Simulation summary

crystal & symmetry & system & theory & remark & result \\
\hline
Fe4 In2 Na1 O12 Sb1 & #14 & - & r2SCAN+U & - & heat of formation -1.77 eV atom⁻¹ \\
Be3 P4 & #20 & - & r2SCAN+rVV10 & - & net magnetization 0.00 μ_B/atom \\
Au2 Ge1 Ta2 & #83 & - & DFT-r2SCAN & - & heat of formation -0.18 eV atom⁻¹ \\
B4 Co3 La2 Ni1 & #21 & (010) surface plane, spin-restricted & DFT-r2SCAN & - & work function φ 2.12 eV \\
C2 Ca2 Te1 & #166 & - & DFT-r2SCAN & - & ρ$_{calc}$ 3.35 g cm⁻³; energy above the lowest-energy combination of other phases 166 meV/atom; atomization energy per atom 5.08 eV atom⁻¹ \\
K14 O16 P4 Se2 Te1 & #1 & (10-1) surface plane & DFT-r2SCAN & - & γ$_{surf}$ 0.24 J m-2 \\
Ag1 C5 Co2 Ti5 & #51 & - & DFT-PBEsol & the magnetic order is undecided & net magnetization 0.22 μ_B/atom \\
CrAgAl2 & P4/mmm & - & DFT-r2SCAN & - & volume 14.9 Å³/atom \\
In2 N1 & #156 & - & DFT-r2SCAN & - & volume 19.6 Å³/atom \\
Fe3 Mn1 Si4 & #146 & - & DFT-r2SCAN & - & volume 11.1 Å³/atom \\
Cu2 Mn1 & #164 & - & DFT-r2SCAN & - & modulus of rigidity 56 GPa; Young's modulus of elasticity 146 GPa \\
Cu1 O6 S2 Sr1 & #14 & - & DFT-r2SCAN & - & heat of formation -1.77 eV atom⁻¹ \\
Cu5 Fe1 In6 O13 & #187 & element: Fe & PBEsol+U+V (U and V by linear response) & - & highest PBEsol+U+V on-site magnetic moment 3.75 μ_B \\
Ta7Si & Im-3m & - & DFT-r2SCAN & - & net magnetization 0.00 μ_B/atom \\
Ag1 Al1 Mn2 Te4 & #121 & - & r2SCAN+rVV10 & - & heat of formation -0.47 eV atom⁻¹ \\
Al3 Hf2 Mn1 & #166 & (12-32) surface plane & DFT-r2SCAN & - & work function φ 3.99 eV \\